zinc nitride fluoride (I-42d, No. 122) was studied in r²SCAN, where its largest longitudinal e equals 0.12 C/m², its largest longitudinal d equals 1.4 pC/N, its largest shear d equals 3.5 pC/N, its size of hydrostatic d equals 0.0 pC/N, its largest longitudinal g equals 10.6 mV m/N and its largest thickness coupling k2 equals 0.1 %. Within r²SCAN, CuGa2AsS2 (I-4m2, No. 119) is found to have a largest longitudinal e of 0.03 C/m², a largest longitudinal d of 0.2 pC/N, a largest shear d of 1.4 pC/N, a size of hydrostatic d of 0.0 pC/N, a largest longitudinal g of 2.2 mV m/N and a largest thickness coupling k2 of 0.0 %. CsH2F3 (P2_12_12_1, No. 19) was studied in r²SCAN, where its largest longitudinal e equals 0.00 C/m², its largest longitudinal d equals 0.3 pC/N, its largest shear d equals 6.5 pC/N, its size of hydrostatic d equals 0.0 pC/N, its largest thickness coupling k2 equals 0.0 % and its largest shear thickness coupling k2 equals 0.1 %. Within r2SCAN+rVV10 and r2SCAN, Ca2MgBiSb (Cmc21) is found to have a largest longitudinal e of 0.92 C/m², a largest longitudinal d of 30.2 pC/N, a largest shear d of 37.8 pC/N, a size of hydrostatic d of 13.5 pC/N, a largest longitudinal g of 118 mV m/N and a largest thickness coupling k2 of 8.6 %.